DFT results

Formula & Case & Functional & Remark & Result \\
\hline
Si0.5Ge0.5(100)-(2×1) surface, each dimer atom capped by one F & etch step (*Ge)(*Si)SiF2 + HF(g) → (*Si)SiF3 + *GeH (HF breaking the Si-Ge back bond; once the site has reacted with 1 F2), one Si at the site starts with bonds of 1.59 and 1.59 Å to F, 2.34 Å to another Si and 2.38 Å to Ge, simulation cell of 1.22 nm² & HSE06-D3(BJ)//r2SCAN+rVV10 & r2SCAN+rVV10 missed its lab check on barriers; one random arrangement of the alloy & E(TS) − E(adsorbed state) 1.56 eV; transition-state energy vs. reactants at infinite separation 1.14 eV; Ea,rev 1.97 eV \\
otherwise H-covered Ge(001)-2×1 & reaction SbH3(g) → SbH2* + H* (dissociative adsorption) at the two atoms of one dimer (bare Ge and bare Ge), 2.56 nm² cell & RPBE//r2SCAN+rVV10 & r2SCAN+rVV10 missed its lab check on barriers & barrier height referenced to the adsorbed state 0.42 eV; saddle-point energy relative to the separated reactants 0.22 eV; reverse reaction barrier 1.57 eV \\
amorphous SiO2 containing 1.4 free OH per nm² & ligand transfer O* + NbCl5 → O-NbCl4* + Cl*, which hands Cl to a top Si atom (originally bonded to 4 O), simulation cell with a 1.45 nm² cross-section parallel to the surface & RPBE//r2SCAN+rVV10 & not checked against measurements; a higher saddle may lie on the way; a lower path may exist; one patch of a glass that a learned potential made; the site is in a strained three-membered ring; the surface is metastable, as it has a lower form & E(TS) − E(adsorbed state) 1.36 eV; transition-state energy vs. reactants at infinite separation 1.51 eV; Ea,rev 1.75 eV; overall barrier (largest rise from any state to a later one) 1.51 eV \\
(111) surface of silicon with one H atop every top-layer Si atom & etch step (*Si)Ge(OH)3 → *Si(OH) + Ge(OH)2(g) (Ge(OH)2 leaving), simulation cell with a 1.15 nm² cross-section parallel to the surface & r2SCAN+rVV10 & this method missed its lab check on barriers & ΔE‡ 1.08 eV; reverse barrier from the adsorbed products 0.98 eV \\
amorphous Si3N4 with 4.3 NH2 and 4.3 NH per nm², carrying the product of N-H* + Ru(EtCp)2 → N-Ru(EtCp)* + EtCpH & reaction Ru(EtCp)* + H2 → RuH* + EtCpH, cell footprint 1.16 nm² & ωB97M-V//r2SCAN+rVV10 & not checked against measurements; its edge-sharing tetrahedra may be unusually reactive; one patch of a glass that a learned potential made; the precursor's own reaction is doubtful; the slab has a lower form & surface reaction barrier starting from the adsorbed state 1.00 eV; ETS − E(separated reactants) 0.86 eV; reaction energy from the separated reactants to the separated products 3.14 eV; reaction energy from the separated reactants to the separated products, with the surface annealed 2.52 eV \\
a-Al2O3 with a surface OH coverage of 7.2 per nm² & reaction C4H4N* + H* → pyrrole at a full inhibitor layer of pyrrole (bound by pyrrole + OH* → C4H4N* + H2O; 2.7 per nm²), cell footprint 1.11 nm² & r2SCAN+rVV10 & this method missed its lab check on layers' densities and losses; one patch of a glass that a learned potential made; the slab has a lower form & activation energy (E_act) 0.62 eV; ΔE_rxn to the adsorbed products -0.09 eV; ΔE_rxn to the separated products 0.53 eV; desorption energy of the gaseous by-product 0.62 eV \\
(0001) face of ruthenium with 0.25 monolayer of atomic oxygen in a (2×2) superstructure on threefold hcp sites & reaction WF6 → WF5* + F* (dissociative adsorption), cell cross-section 1.01 nm² parallel to the surface & RPBE//r2SCAN+rVV10 & r2SCAN+rVV10 missed its lab check on barriers; the saddle covers only part of the step & Ea from an intermediate 0.28 eV; saddle-point energy relative to the separated reactants 0.37 eV; reverse reaction barrier 0.03 eV; overall energy barrier (largest rise from any state to a later one) 0.54 eV \\
hydroxylated monoclinic HfO2(-111) with 2.3 terminal and 2.3 bridging OH/nm² & reaction Ru(chd)(CO)3 → Ru(chd)(CO)2* + CO (neutral ligand's displacement; chd = 1,3-cyclohexadiene), cell cross-section 1.31 nm² parallel to the surface & r2SCAN+rVV10 & not checked against measurements & barrier height referenced to the adsorbed state 1.28 eV; saddle-point energy relative to the separated reactants 0.24 eV; reverse barrier from the adsorbed products 0.29 eV; ΔE‡_overall, largest rise from any state to a subsequent one, desorption step included 1.29 eV \\
fluorinated anatase TiO2(101), with 5.2 terminal F and 5.2 bridging F per nm² & etch step *TiF2 + *O + HF(g) + H2O(g) → *TiF2-F + *O-H + H2O(g) (HF splitting its H-F bond over TiF2 and O, with H2O as the proton's relay), 1.16 nm² cell & HSE06-D3(BJ)//r2SCAN+rVV10 & not checked against measurements; a higher saddle may lie on the way; the saddle covers only a later part of the step & E(TS) − E(adsorbed state) 0.76 eV; transition-state energy vs. reactants at infinite separation 0.09 eV; max_(i<j) (Ej − Ei) along the reaction path, including desorption 1.42 eV \\
TiN (100), bare & reaction C6H6N* + H2 → aniline + H* at a full inhibitor layer of aniline (bound by aniline → C6H6N* + ½ H2; 4.5 per nm²), cell footprint 1.78 nm² & optB88-vdW//r2SCAN+rVV10 & r2SCAN+rVV10 missed its lab check on layers' densities and losses & surface reaction barrier starting from the adsorbed state 0.55 eV; ETS − E(separated reactants) 0.35 eV; E(adsorbed products) − E(separated reactants) 0.09 eV; reaction energy from the separated reactants to the separated products 1.86 eV; desorption energy of the gaseous by-product 1.77 eV \\
bare Co(0001) & reaction H2 → H* + H* (dissociative adsorption), 0.84 nm² cell & RPBE//r2SCAN+rVV10 & r2SCAN+rVV10 missed its lab check on barriers & barrier height referenced to the adsorbed state 0.08 eV; saddle-point energy relative to the separated reactants 0.06 eV; reverse reaction barrier 0.77 eV \\
AlN(10-10), with one F on each top Al and one H on each top N & etch step *AlF + HF(g) → *AlF-F + H (on 1 N) (HF splitting its H-F bond), 0.93 nm² cell & RPBE//r2SCAN+rVV10 & not checked against measurements; a higher saddle may lie on the way; the saddle covers only a later part of the step & E_act (adsorbed reactants → TS) 1.96 eV; relative TS energy (separated reactants = 0) 1.81 eV \\